When delafossite YbAgO2 is calculated with DFT (r2SCAN), the electron DOS effective mass is 19 m_e, the effective DOS N_c (T = 300 K) is 2.1e+21 cm^-3, the CB1–CB2 separation within the CBM spin channel is 1.58 eV, the effective mass (holes) is 2.6 m_e, the hole density-of-states effective mass is 3.6 m_e and the 300 K effective density of valence-band states N_V is 1.7e+20 cm^-3.
When CaBiSbO6 (P-31c, #163) is calculated with DFT (r2SCAN), the electron DOS effective mass is 0.48 m_e, the effective DOS N_c (T = 300 K) is 8.2e+18 cm^-3, the energy separation to the next conduction band is 0.58 eV, the effective mass (holes) is 5.0 m_e, the hole density-of-states effective mass is 8.1 m_e and the 300 K effective density of valence-band states N_V is 5.7e+20 cm^-3.
We ran DFT (r2SCAN) on NaCr2PaO8 (I-4m2, #119) and found that its electron DOS effective mass is 17 m_e, its effective DOS N_c (T = 300 K) is 1.7e+21 cm^-3, its CB1–CB2 separation within the CBM spin channel is 0.00 eV, its effective mass (holes) is 16 m_e, its hole density-of-states effective mass is 13 m_e and its 300 K effective density of valence-band states N_V is 1.2e+21 cm^-3.
When K5AgO2S (P4/mmm, #123) is calculated with r2SCAN+rVV10, the electron DOS effective mass is 2.0 m_e, the effective DOS N_c (T = 300 K) is 7.2e+19 cm^-3, the energy separation to the next conduction band is 1.75 eV, the effective mass (holes) is 3.2 m_e, the hole density-of-states effective mass is 7.1 m_e and the 300 K effective density of valence-band states N_V is 4.7e+20 cm^-3.
We ran r2SCAN+rVV10 on C24H34Cl2N4NiO4P2S4 (P-1, #2) and found that its electron DOS effective mass is 17 m_e, its effective DOS N_c (T = 300 K) is 1.7e+21 cm^-3, its energy separation to the next conduction band is 1.10 eV, its hole density-of-states effective mass is 16 m_e, its 300 K effective density of valence-band states N_V is 1.6e+21 cm^-3 and its energy separation between the two highest valence bands is 0.06 eV.
When C7H5NO3S (P2_1/c, #14) is calculated with r2SCAN+rVV10, the electron DOS effective mass is 14 m_e, the effective DOS N_c (T = 300 K) is 1.3e+21 cm^-3, the energy separation to the next conduction band is 0.00 eV, the effective mass (holes) is 4.5 m_e, the hole density-of-states effective mass is 4.4 m_e and the 300 K effective density of valence-band states N_V is 2.3e+20 cm^-3.
We ran r2SCAN+rVV10 on Cs4CuAuAs2 (C2/m, #12) and found that its electron DOS effective mass is 0.66 m_e, its effective DOS N_c (T = 300 K) is 1.4e+19 cm^-3, its energy separation to the next conduction band is 0.88 eV, its effective mass (holes) is 1.5 m_e, its hole density-of-states effective mass is 1.5 m_e and its 300 K effective density of valence-band states N_V is 4.4e+19 cm^-3.
When Na3AlF7 (P-1, #2) is calculated with DFT (r2SCAN), the electron DOS effective mass is 19 m_e, the effective DOS N_c (T = 300 K) is 2.1e+21 cm^-3, the effective mass (holes) is 9.9 m_e, the hole density-of-states effective mass is 14 m_e, the 300 K effective density of valence-band states N_V is 1.3e+21 cm^-3 and the ΔE to next VB (same spin) is 0.00 eV.
When Pb2NiNpO8 (Cmmm, #65) is calculated with r2SCAN+U, the electron DOS effective mass is 2.6 m_e, the effective DOS N_c (T = 300 K) is 1e+20 cm^-3, the CB1–CB2 separation within the CBM spin channel is 0.03 eV, the hole density-of-states effective mass is 26 m_e, the 300 K effective density of valence-band states N_V is 3.3e+21 cm^-3 and the ΔE to next VB (same spin) is 0.19 eV.
We ran r2SCAN+rVV10 on Rb8CmO6 (P-1) and found that its electron DOS effective mass is 4.9 m_e, its effective DOS N_c (T = 300 K) is 2.7e+20 cm^-3, its CB1–CB2 separation within the CBM spin channel is 0.77 eV, its energy separation to the opposite-spin conduction band minimum is 0.88 eV, its effective mass (holes) is 14 m_e and its hole density-of-states effective mass is 10 m_e.
We ran DFT (r2SCAN) on Ba2GeS3F2 (Pnma, #62) and found that its electron DOS effective mass is 4.6 m_e, its effective DOS N_c (T = 300 K) is 2.5e+20 cm^-3, its energy separation to the next conduction band is 0.00 eV, its effective mass (holes) is 1.6 m_e, its hole density-of-states effective mass is 2.9 m_e and its 300 K effective density of valence-band states N_V is 1.3e+20 cm^-3.
We ran DFT (r2SCAN) on Sr4Sb2O9 (P2_1/c, #14) and found that its electron DOS effective mass is 0.69 m_e, its effective DOS N_c (T = 300 K) is 1.4e+19 cm^-3, its energy separation to the next conduction band is 0.03 eV, its effective mass (holes) is 36 m_e, its hole density-of-states effective mass is 17 m_e and its 300 K effective density of valence-band states N_V is 1.8e+21 cm^-3.